Calculated properties

According to DD-PBE0 on HSE06 geometries, Mo substituting for Si (Mo_Si) in 4H-CSi [P6₃mc] (4H polytype, charge -1, spin 3/2, on the quasi-cubic site of Si, about Cs symmetry) has a N↑ − N↓ summed over all C atoms of 0.51 electrons, a N↑ − N↓ summed over all Mo atoms of 1.87 electrons and a N↑ − N↓ summed over all Si atoms of 0.62 electrons.

At the PBEsol on HSE06 geometries level, the C–Y complex (C_O–Y_Hf) in monoclinic HfO₂ (charge +2, spin 1/2, on the O site with 3 Hf at a mean 2.08 Å, about C1 symmetry) shows a N↑ − N↓ summed over all C atoms of 0.49 electrons, a N↑ − N↓ summed over all Hf atoms of 0.18 electrons, a N↑ − N↓ summed over all O atoms of 0.33 electrons and a N↑ − N↓ summed over all Y atoms of 0.00 electrons.

At the r2SCAN on HSE06 geometries level, Na on C's site in C [Fd-3m] (charge -2, spin 1/2, about C3v symmetry) shows a N↑ − N↓ summed over all C atoms of 0.95 electrons and a N↑ − N↓ summed over all Na atoms of 0.05 electrons.